Computed values

Calculations on a Zn atom (neighbours O at 1.93, 1.97, 1.98 and 2.04 Å; nearest metal Ga at 2.88 Å) in a-InGaZnO4 (cooling rate 270 K/ps) (defect-free, quenched sample 5) with r²SCAN ΔSCF (remark: not checked against measurements; a learned potential made the glass) yield a Zn 2p chemical shift in binding energy, referenced to the average of all Zn sites in the defect-free film of 0.55 eV.